First-principles data

We ran SCAN on RbIBr₂ in R3̄m, No. 166 (lattice fixed to that of KIBr₂) and found that its mh* (harmonic average over directions) is 1.840 m_e.
We ran r2SCAN meta-GGA on Ga₂SeSTe in Cc, No. 9 (+4.5% shear, axes [010] and [001]) and found that its mh* (harmonic average over directions) is 0.519 m_e, its optical transition energy (median) is 5.374 eV, its ΔE vs. the undeformed cell is 4.106 meV per atom and its shear stress component is 1.043 GPa.
We ran r2SCAN+D3(BJ) on CO₂ in P4₂/mnm, No. 136 (remark: doubtful) and found that its mh* (harmonic average over directions) is 3.042 m_e.
We ran HSE12 on CaPAsO₆ in P312, No. 149 (remark: doubtful) and found that its mh* (harmonic average over directions) is 5.149 m_e.
When InSnCrF₆ in P3, No. 143 is calculated with N12, the mh* (harmonic average over directions) is 4.531 m_e and the largest atomic spin magnetic moment is 2.781 Bohr magnetons.
When P in R3̄m, No. 166 is calculated with HSE06+D3(BJ), the mh* (harmonic average over directions) is 1.525 m_e. Measurements on P (black phosphorus, Cmce) find a hole mass of 0.222 m_e (single crystal, cyclotron mass, field perpendicular to ac plane, 1.3-3.2 meV, cyclotron resonance).
We ran TASK on ordered LiIn₀.₅Ga₀.₅SeTe in C2, No. 5 and found that its mh* (harmonic average over directions) is 0.492 m_e.
When Ga2STe2 in C2/m is calculated with r2SCAN+D3(BJ), the mh* (harmonic average over directions) is 0.405 m_e.
We ran EV93 on LiTaO₃ in Cmmm, No. 65 and found that its mh* (harmonic average over directions) is 2.150 m_e.
When C₅P₄ in R3c, No. 161 is calculated with r2SCAN+D3(BJ), the mh* (harmonic average over directions) is 1.356 m_e, the GH is 4.06 GPa, the isotropic Young's modulus in the Voigt–Reuss–Hill (VRH) scheme is 10.19 GPa, the elastic constant C11 is 11.28 GPa and the elastic constant C12 is 6.02 GPa.
When Na2ZnBr4 in Cmmm (+2% biaxial strain in the (001) plane) is calculated with MGGAC (remark: doubtful), the mh* (harmonic average over directions) is 1.307 m_e.
We ran mBEEF on CsKLaBiS₄ in P2/m, No. 10 (lattice fixed to that of CsKLaBiSe₄) (remark: doubtful) and found that its mh* (harmonic average over directions) is 1.054 m_e.
We ran r2SCAN meta-GGA on Cs₂TeO₄ in I4/mmm, No. 139 and found that its mh* (harmonic average over directions) is 1.723 m_e, its GH is 32.64 GPa, its isotropic Young's modulus in the Voigt–Reuss–Hill (VRH) scheme is 78.50 GPa, its elastic constant C11 is 153.2 GPa and its elastic constant C12 is 27.31 GPa.
When Cs₂PbHfSe₄ in P2/m, No. 10 is calculated with SCAN+rVV10, the mh* (harmonic average over directions) is 0.369 m_e.
When C12H28NiP2Se4 in P21/c is calculated with r2SCAN+rVV10 (remark: doubtful), the mh* (harmonic average over directions) is 8.851 m_e.
When LiTiRhPb in F4̄3m, No. 216 is calculated with r2SCAN meta-GGA, the mh* (harmonic average over directions) is 0.842 m_e, the GH is 46.57 GPa, the isotropic Young's modulus in the Voigt–Reuss–Hill (VRH) scheme is 124.5 GPa, the elastic constant C11 is 167.4 GPa and the elastic constant C12 is 106.8 GPa.
When Hf2SnGeO8 in Pmmm is calculated with GGA-PBEsol, the mh* (harmonic average over directions) is 1.687 m_e and the energy difference ΔE with respect to the Immm ordered configuration is 13.57 meV per atom.
When As₄GeS₈ in F4̄3m, No. 216 (at p = 4.5 GPa) is calculated with r2SCAN meta-GGA, the mh* (harmonic average over directions) is 0.592 m_e and the optical transition energy (median) is 3.924 eV.
We ran GGA-PBEsol on Pb4GeS2Se3 in R3m (on the lattice of Pb4SnS2Se3) (remark: doubtful: the gap is so narrow that the bands may be inverted) and found that its mh* (harmonic average over directions) is 0.121 m_e.
When YScCu₂O₄ in P3̄m1, No. 164 is calculated with TASK (remark: doubtful), the mh* (harmonic average over directions) is 6.168 m_e.
We ran rev-vdW-DF2 on ordered Sn₀.₅Ge₀.₅Se₀.₂₅Te₀.₇₅ in Pm, No. 6 (uniaxial strain ∥ [010]: +1.6%) (remark: doubtful: the gap is so narrow that the bands may be inverted) and found that its mh* (harmonic average over directions) is 0.224 m_e.
When Cu₆SnMoS₈ in F4̄3m, No. 216 (at p = 4 GPa) is calculated with r2SCAN meta-GGA, the mh* (harmonic average over directions) is 0.502 m_e.
When Pb₂CaB₆O₁₂ in R3̄, No. 148 (-2.25% (0001) biaxial strain) is calculated with GLLB-SC, the mh* (harmonic average over directions) is 1.914 m_e.
When Ag2ZnSiO4 in Pc (-0.8% biaxial strain in the (001) plane) is calculated with GGA-PBEsol (remark: doubtful), the mh* (harmonic average over directions) is 3.194 m_e.
When Mg₃Cd₃Se₅Te in P3m1, No. 156 is calculated with GGA-PBEsol, the mh* (harmonic average over directions) is 0.299 m_e.
We ran mBJ on Ag2Bi2ZrO4Se2 in I4/mmm (+1.5% biaxial strain in the (001) plane, other dimensions held) and found that its mh* (harmonic average over directions) is 0.781 m_e.
We ran optB88-vdW on C₂₈H₁₀F₈Se₄ in P2₁/c, No. 14 (lattice fixed to that of C₂₈H₁₀F₈S₄) (remark: doubtful) and found that its mh* (harmonic average over directions) is 1.858 m_e.
We ran rVV10 on C₇H₃F₂P in P2₁/m, No. 11 (remark: doubtful) and found that its mh* (harmonic average over directions) is 3.910 m_e.
When La₂ScInO₆ in P2₁/c, No. 14 (at p = 9 GPa) is calculated with DFT-LDA (remark: doubtful), the mh* (harmonic average over directions) is 1.235 m_e.
When ordered Ga₀.₇₅Al₀.₁₂₅In₀.₁₂₅As₀.₈₇₅Sb₀.₁₂₅ in Cm, No. 8 (uniaxial strain ∥ [001]: -1%) is calculated with GGA-PBEsol (remark: doubtful: the gap is so narrow that the bands may be inverted), the mh* (harmonic average over directions) is 0.080 m_e.
When CaGeSeO6 in P312 is calculated with r2SCAN meta-GGA (remark: doubtful), the mh* (harmonic average over directions) is 5.792 m_e.
We ran SOGGA on Li₃NbS₂Se₂ in Cmm2, No. 35 (+1.6% biaxial strain parallel to (100), zero out-of-plane strain) (remark: doubtful) and found that its mh* (harmonic average over directions) is 1.801 m_e.